DFT results

Ag₄CuIn₃ (112̄0) (P3m1, No. 156), 4.6 Å film by HSE (remark: doubtful) => DOS within ~0.2 eV of EF 0.341 states/eV per atom
Ca₂Pd₂Bi (C2/c, No. 15) by GGA-PBEsol => lowest optical phonon frequency at Γ (imaginary shown as negative) 54.81 1/cm